First-principles data

r²SCAN+rVV10 run on orthorhombic YF₃(010) covered by orthorhombic GeSe(001) finished: work of separation = 0.25 J/m2, shortest interfacial contact distance = 2.80 angstrom, interfacial dipole = -0.40 eV
r²SCAN+rVV10 run on rhombohedral RbHoO₂(0001) covered by orthorhombic KNbO₃(100) finished: work of separation = 0.73 J/m2, shortest interfacial contact distance = 2.68 angstrom, interfacial dipole = 1.50 eV
r²SCAN run on Ag3In on 3C-SiC(110) finished: interfacial energy = 2.20 J/m2
r²SCAN run on interface between W₃Sn and Al₂O₃ (remark: a learned potential made the glass) finished: vacuum work function of the separated metal slab = 4.472 eV, unrelaxed W_sep = 0.614 J/m2
r²SCAN+rVV10 with HSE06 band edges run on cubic Ag(110) contact to orthorhombic Cu₂CdSiS₄(010) (remark: this method failed a lab check: a barrier's change between two metals on one substrate) finished: n-type Schottky barrier = 0.99 eV, p-type Schottky barrier = 1.36 eV
r²SCAN+rVV10 with HSE06 band edges run on R-3c Ba3W2O9(11-23) on Pnma BiF3(101) finished: valence band discontinuity ΔEv (positive if higher in Ba₃W₂O₉) = 1.64 eV
dielectric-dependent PBE0 run on amorphous Hf0.5Si0.5O1.45N0.36 on Si (remark: a learned potential made the glass; this method failed its lab check) finished: calculated energy gap of the insulator = 5.799 eV
dielectric-dependent PBE0 run on amorphous Ba0.6Si0.4O1.4 on 4H-SiC (remark: a learned potential made the glass) finished: calculated energy gap of the insulator = 6.277 eV
r²SCAN+rVV10 run on V(110) on ThO₂(110) finished: film–substrate separation = 1.44 angstrom
r²SCAN with hybrid band edges run on NbTaO₅/GaN interface (remark: a learned potential made the glass) finished: hole injection barrier = 1.21 eV
r²SCAN with HSE06 band edges run on AlN(0001) contacted by Mo₂C (remark: this method failed its lab check) finished: n-type Schottky barrier = 1.45 eV, p-type Schottky barrier = 4.16 eV
r²SCAN with HSE06 band edges run on HfMo2 on BP(110) (remark: this method failed its lab check) finished: n-type Schottky barrier = 1.02 eV, p-type Schottky barrier = 0.92 eV
r²SCAN run on interface between Sr₃W and HfO₂ (remark: a learned potential made the glass; this method failed a lab check: effective work function on HfO₂) finished: effective metal work function = 3.285 eV
r²SCAN run on AlN(0001) contacted by TiSb₂ finished: interfacial energy = 2.01 J/m2
r²SCAN with HSE06 band edges run on Si(001) contacted by GdSi₂, with interfacial B (remark: this method failed its lab check; 4f levels left out) finished: n-type Schottky barrier = 0.47 eV, p-type Schottky barrier = 0.65 eV
r²SCAN+rVV10 with HSE06 band edges run on cubic VIr₃(100) contact to rhombohedral MgCN₂(011̄2) (remark: this method failed a lab check: a barrier's change between two metals on one substrate) finished: n-type Schottky barrier = 2.38 eV, p-type Schottky barrier = 2.65 eV
r²SCAN with HSE06 band edges run on InAs(110) contacted by Sc₃Si₅ (remark: this method failed a lab check: a barrier's change between two contacts on one III–V crystal; this method failed a lab check: a barrier's change between two nitrides or other such compounds on Si or Ge) finished: n-type Schottky barrier = -0.41 eV, p-type Schottky barrier = 0.66 eV
r²SCAN+rVV10 run on cubic TiC(100) covered by tetragonal LaOBr(001) (remark: this method missed its lab check) finished: electronic contribution to the film's out-of-plane dielectric constant = 4.27
r²SCAN+rVV10 run on monoclinic XeF₄(102̄) covered by monoclinic As₂S₃(010) finished: work of separation = 0.15 J/m2, shortest interfacial contact distance = 2.94 angstrom, interfacial dipole = -0.17 eV
r²SCAN run on Ge_In substitutional defect at the interface between TiN(001) and InP(001), incorporated dose: 1.43x10^14 at/cm2 (remark: a nearly equal site gives another shift; the Fermi level reaches a band edge; an idealized interface; this method failed its lab check on Si and Ge) finished: n-type Schottky barrier height = 0.02 eV, ΦBp = 1.01 eV
r²SCAN+rVV10 run on cubic Mo(111) covered by cubic C(111) (remark: an idealized interface; this method failed its lab check) finished: relaxed-ion interfacial 1/C = -5.5 m²/F, interface contribution to EOT (relaxed ions) = -1.9 angstrom
r²SCAN+rVV10 with HSE06 band edges run on hexagonal Pr(0001) contact to tetragonal CdZnTe₂(100) [zincblende (110)] (remark: this method failed a lab check: a barrier's change between two metals on one substrate; 4f levels left out) finished: n-type Schottky barrier = 0.33 eV, p-type Schottky barrier = 1.20 eV
r²SCAN with HSE06 band edges run on interface between AlLu and SiO₂ (remark: a learned potential made the glass; doubtful) finished: p-type Schottky barrier = 5.802 eV
HSE run on cubic CuBr(110) with a tetragonal CuInS₂(110) overlayer (remark: not checked against measurements) finished: valence band discontinuity ΔEv (positive if higher in CuInS₂) = -0.16 eV, conduction band discontinuity ΔEc (positive if higher in CuInS₂) = -1.14 eV
dielectric-dependent PBE0 run on TiO₂/4H-SiC interface (remark: a learned potential made the glass) finished: calculated energy gap of the insulator = 4.660 eV
HSE06 with spin–orbit coupling run on In₀.₅₆₂₅Al₀.₄₃₇₅As/AlAs₀.₅Sb₀.₅ heterojunction, strained to In₀.₅₆₂₅Al₀.₄₃₇₅As (001) finished: conduction band discontinuity ΔEc (positive if higher in AlAs₀.₅Sb₀.₅) = 0.480 eV, valence band discontinuity ΔEv (positive if higher in In₀.₅₆₂₅Al₀.₄₃₇₅As) = -0.200 eV, calculated Eg(In₀.₅₆₂₅Al₀.₄₃₇₅As) = 1.286 eV, calculated Eg(AlAs₀.₅Sb₀.₅) = 1.566 eV
r²SCAN+rVV10 run on orthorhombic SrZnO₂(001) covered by cubic Co(111) finished: shortest interfacial contact distance = 1.97 angstrom, interfacial dipole = 1.72 eV
r²SCAN+rVV10 run on cubic GaP(110) covered by cubic TbAs(100) finished: shortest interfacial contact distance = 2.35 angstrom, interfacial dipole = -0.73 eV
r²SCAN+rVV10 run on cubic Rb₂PtCl₆(111) covered by cubic C(111) finished: shortest interfacial contact distance = 1.81 angstrom
r²SCAN+rVV10 with HSE06 band edges run on orthorhombic ScSi(010) contact to orthorhombic Rb₂ZnCl₄(001) (remark: this method failed a lab check: a barrier's change between two metals on one substrate) finished: n-type Schottky barrier = -0.01 eV, p-type Schottky barrier = 5.97 eV
HSE06 with r²SCAN's spin-orbit shift run on SnSb2Te4 on SnSe2 (remark: unreliable, as it has next to no gap) finished: calculated Eg(SnSe₂) = 1.452 eV, calculated Eg(SnSb₂Te₄) = 0.585 eV
r²SCAN+rVV10 run on NiAl(110) on WB(110) finished: work of separation = 3.29 J/m2, work of adhesion (capped at twice the metal surface energy) = 3.29 J/m2, contact angle = 50 °, film–substrate separation = 1.53 angstrom